[harmonic transition-state theory on RPBE//rev-vdW-DF2] the reaction Ru(Me-amd)2(CO)2* → Ru(Me-amd)(CO)2* + Me-amd* on Ru(10-15) precovered with 5.9 NH per nm², 1.69 nm² cell, Me-amd: N,N'-dimethylacetamidinate (remark: the layer rearranges into a higher form than its reference, and a lower one may exist; the search may have missed a lower arrangement of the layer; may be too fast, as any rise to the separated fragments isn't counted): log10 of the reactive sticking coefficient at 300 °C, neglecting site blocking by the layer = -26.0
[harmonic transition-state theory on optB88-vdW//rev-vdW-DF2] reaction Ni(dmap)2* → Ni(dmap)* + dmap* on Al/Ni-terminated NiAl(110) precovered with 1.8 dmap per nm², 1.64 nm² cell, dmap: 1-dimethylamino-2-propoxide (remark: the same calculation in rev-vdW-DF2 missed its lab check on clean surfaces' barriers; the layer rearranges into a higher form than its reference, and a lower one may exist; the search may have missed a lower arrangement of the layer; any barrier to entering the layer is left out; DFT didn't follow the whole path; may be too fast, as any rise to the separated fragments isn't counted): log10 of the reactive sticking coefficient at 300 °C, neglecting site blocking by the layer = -3.7
[harmonic transition-state theory on r2SCAN+rVV10//rev-vdW-DF2] reaction Rh(EtCp)(cod)* → Rh(cyclo[C(CHCH3)CHCHCHCH])(cod)* + H* on Rh(111) precovered with 10.2 H per nm², 1.57 nm² cell, cod: 1,5-cyclooctadiene (remark: the same calculation in rev-vdW-DF2 missed its lab check on clean surfaces' barriers; any barrier to entering the layer is left out; the slab's lower magnetic state isn't used; may be too fast, as any rise to the separated fragments isn't counted): log10 of the reactive sticking coefficient at 300 °C, neglecting site blocking by the layer = 0.0
[harmonic transition-state theory on optB88-vdW//rev-vdW-DF2] reaction HI* → H* + I* on Si-terminated NiSi2(111) precovered with 6.9 I per nm², slab area 1.15 × 10⁻¹⁴ cm² per cell (remark: the same calculation in rev-vdW-DF2 missed its lab check on clean surfaces' barriers; any barrier to entering the layer is left out): log10 of the reactive sticking coefficient at 300 °C, neglecting site blocking by the layer = -3.2
[harmonic transition-state theory on optB88-vdW//rev-vdW-DF2] reaction SiH3N(CH3)2* → N(CH3)2* + SiH3* on Ni-terminated δ-Ni2Si(100) (axes b < a < c) precovered with 22.9 Ni per nm², slab area 1.05 × 10⁻¹⁴ cm² per cell (remark: the same calculation in rev-vdW-DF2 missed its lab check on clean surfaces' barriers; may be too fast, as any rise to the separated fragments isn't counted): log10 of the reaction probability per incident gas molecule at 300 °C = 0.0
[harmonic transition-state theory on rev-vdW-DF2] the reaction SiH4* → SiH3* + H* on Si-terminated C54-TiSi2(111) precovered with 3.7 N(CH3)2 per nm², 1.36 nm² cell (remark: this method missed its lab check on clean surfaces' barriers; the barrier may be far too high, as the top wasn't joined to the reactant; any barrier to entering the layer is left out; no saddle, as the path falls straight to the products): log10 of the reactive sticking coefficient at 300 °C, neglecting site blocking by the layer = -5.6
[harmonic transition-state theory on RPBE//rev-vdW-DF2] the reaction Ir(C2H4)2(acac)* → Ir(CH3C(O)CC(CH3)O)(C2H4)2* + H* on Ir(211) precovered with 7.7 O per nm², 1.82 nm² cell, acac: acetylacetonate (remark: may be too fast, as any rise to the separated fragments isn't counted): log10 of the reactive sticking coefficient at 300 °C, neglecting site blocking by the layer = -28.8
[harmonic transition-state theory on rev-vdW-DF2] the reaction TaF5* → TaF4* + F* on Si-terminated TaSi2(10-12) precovered with 7.9 Cl per nm², 1.53 nm² cell (remark: this method missed its lab check on clean surfaces' barriers; the surface itself rearranges; counts from the reactant's rearranged layer; the top may be too high, as its layer is in a higher form than the reactant's; may include a further rebuilding of the surface; may be too fast, as any rise to the separated fragments isn't counted): log10 of the reactive sticking coefficient at 300 °C, neglecting site blocking by the layer = -17.4
[harmonic transition-state theory on optB88-vdW//rev-vdW-DF2] HCOOH* → COOH* + H* on EtCp-precovered Mo(110) (2.3 EtCp/nm²), slab area 1.75 × 10⁻¹⁴ cm² per cell (remark: the same calculation in rev-vdW-DF2 missed its lab check on clean surfaces' barriers; the barrier may be far too high, as the path may not begin at the reactant's lowest pose; any barrier to entering the layer is left out): log10 of the reactive sticking coefficient at 300 °C, neglecting site blocking by the layer = 0.0
[harmonic transition-state theory on r2SCAN+rVV10//rev-vdW-DF2] elementary step cyclo[C(CH3)(SiI3)CHCHCHCH]* → (MeCp)* + SiI3* on Si-terminated (210) HfSi in the b < c < a axis convention (remark: the same calculation in rev-vdW-DF2 missed its lab check on barriers; it probably has a faster way to split; further bonds break past the saddle): log10 of the reaction probability per incident gas molecule at 300 °C = 0.0
[harmonic transition-state theory on RPBE//rev-vdW-DF2] SiH2I2* → SiH2I* + I* on tetragonal MoSi2(112), Si-terminated, 1.8 C6H6 nm⁻² precoverage, slab area 1.65 × 10⁻¹⁴ cm² per cell: log10 of the reactive sticking coefficient at 300 °C, neglecting site blocking by the layer = -10.4
[harmonic transition-state theory on r2SCAN+rVV10//rev-vdW-DF2] RuO4* dissociating into RuO3* and O* on Ru/Si-terminated RuSi (CsCl type) (110) precovered with 4.1 N(CH3)2 per square nanometre, slab area 0.97 × 10⁻¹⁴ cm² per cell (remark: the same calculation in rev-vdW-DF2 missed its lab check on clean surfaces' barriers; the surface itself rearranges; the layer rearranges into a higher form than its reference, and a lower one may exist; only an estimate, as no saddle converged; may be too fast, as any rise to the separated fragments isn't counted): log10 of the reactive sticking coefficient at 300 °C, neglecting site blocking by the layer = 0.0
[harmonic transition-state theory on RPBE//rev-vdW-DF2] transfer of one chlorine atom from AlCl3* to the surface, leaving AlCl2*, on F-modified IrAl(110) (Al/Ir-terminated, 9.8 preadsorbed F/nm²), slab area 1.02 × 10⁻¹⁴ cm² per cell (remark: the layer has a lower arrangement that the search missed; the surface itself rearranges; counts from the reactant's rearranged layer; the search may have missed a lower arrangement of the layer; may include a further rebuilding of the surface; any barrier to entering the layer is left out; may be too fast, as any rise to the separated fragments isn't counted): log10 of the reactive sticking coefficient at 300 °C, neglecting site blocking by the layer = 0.0
[harmonic transition-state theory on rev-vdW-DF2] surface reaction Si2H6(ads) → 2 SiH3(ads) on Si-terminated NbSi2(10-12) with 7.8 CH3O per nm² coadsorbed, slab area 1.53 × 10⁻¹⁴ cm² per cell (remark: this method missed its lab check on clean surfaces' barriers; the surface itself rearranges; the barrier may be too low, as DFT didn't follow the whole path): log10 of the reactive sticking coefficient at 300 °C, neglecting site blocking by the layer = -27.4
[harmonic transition-state theory on optB88-vdW//rev-vdW-DF2] reaction H2* → 2 H* on Al-terminated γ-TiAl(110) precovered with 11.0 Cl per nm², slab area 1.37 × 10⁻¹⁴ cm² per cell (remark: the same calculation in rev-vdW-DF2 missed its lab check on clean surfaces' barriers; the layer has a lower arrangement that the search missed; the barrier may be too high, as the path starts above the reactants' lowest state; the surface itself rearranges; counts from the reactant's rearranged layer; the top may be too high, as its layer is in a higher form than the reactant's; may include a further rebuilding of the surface; the layer is metastable; the saddle is mainly another motion than the bond's breaking): log10 of the reactive sticking coefficient at 300 °C, neglecting site blocking by the layer = -16.8